Simulation summary

monoclinic C14H8CuN4S2 (C2/c)
functional: r2SCAN+rVV10
effective density of valence states at 300 K: 4e+20 per cm³
distance to the next valence band of its spin: 0.00 eV
distance to the valence top of the other spin: 0.20 eV